Computed values

RbLiCdTe₂ (rubidium lithium cadmium telluride) [I4̄m2] was studied in HSE06, where its V/N equals 32.9 Å³/atom.